{"compound": "zirconium-iridium-copper-boron glass (40 at.% Zr, 18 at.% Ir, 10 at.% Cu and 32 at.% B)", "method": "r2SCAN meta-GGA", "remark": "a learned potential made the glass", "mass density [g cm⁻³]": 8.990, "average number of nearest neighbors per atom": 11.0, "average bond length d_avg [Å]": 2.729, "formation energy relative to the pure elements [eV atom⁻¹]": -0.490}
{"compound": "iron-tantalum-cobalt-phosphorus glass (59 at.% Fe, 15 at.% Ta, 5 at.% Co and 21 at.% P)", "method": "r2SCAN meta-GGA", "remark": "a learned potential made the glass", "mass density [g cm⁻³]": 9.126, "average number of nearest neighbors per atom": 12.0, "average bond length d_avg [Å]": 2.611, "formation energy relative to the pure elements [eV atom⁻¹]": -0.152}
{"compound": "gallium-germanium-tellurium-sulfur glass (10 at.% Ga, 18 at.% Ge, 57 at.% Te and 15 at.% S)", "method": "r2SCAN with HSE06's shift", "remark": "a learned potential made the glass", "refractive index (1550 nm)": 3.814}
{"compound": "silver-germanium-antimony-selenium glass (7 at.% Ag, 7 at.% Ge, 25 at.% Sb and 61 at.% Se)", "method": "r2SCAN with HSE06's shift", "remark": "a learned potential made the glass; this method failed a lab check: Tauc gap, between like materials", "calculated Tauc optical gap [eV]": 1.37}
{"compound": "amorphous Ti87Te13 oxide", "method": "r2SCAN meta-GGA", "remark": "a learned potential made the glass", "low-frequency dielectric constant": 31.1}
{"compound": "germanium-tellurium-sulfur glass (50 at.% Ge, 36 at.% Te and 14 at.% S)", "method": "r2SCAN meta-GGA", "remark": "a learned potential made the glass", "low-frequency dielectric constant": 26.8}
{"compound": "silicon-tellurium glass (33 at.% Si and 67 at.% Te)", "method": "r2SCAN+rVV10", "remark": "a learned potential made the glass", "mass density [g cm⁻³]": 4.340, "Young's modulus E [GPa]": 16.5, "average number of nearest neighbors per atom": 2.67, "average bond length d_avg [Å]": 2.542, "formation energy relative to the pure elements [eV atom⁻¹]": 0.0188}
{"compound": "Zn-W-Ge-O glass (cation ratio Zn:W:Ge = 70:20:10)", "method": "r2SCAN meta-GGA", "remark": "a learned potential made the glass", "low-frequency dielectric constant": 12.2}
{"compound": "Ti-Ba-O glass (cation ratio Ti:Ba = 75:25)", "method": "r2SCAN with HSE06's shift", "remark": "a learned potential made the glass", "calculated Tauc optical gap [eV]": 4.38, "refractive index (633 nm)": 2.174}
{"compound": "amorphous Si50B22Mg18Al10 oxide", "method": "r2SCAN+rVV10", "remark": "a learned potential made the glass", "mass density [g cm⁻³]": 2.399, "average coordination number of the cations": 3.95, "average bond length d_avg [Å]": 1.688, "formation energy relative to the pure elements [eV atom⁻¹]": -2.88}
{"compound": "Zr-Ti-Nb-O glass (cation ratio Zr:Ti:Nb = 50:35:15)", "method": "r2SCAN meta-GGA", "remark": "a learned potential made the glass", "low-frequency dielectric constant": 25.0}
{"compound": "Al-Si-O glass (cation ratio Al:Si = 51:49)", "method": "r2SCAN meta-GGA", "remark": "a learned potential made the glass", "low-frequency dielectric constant": 6.16}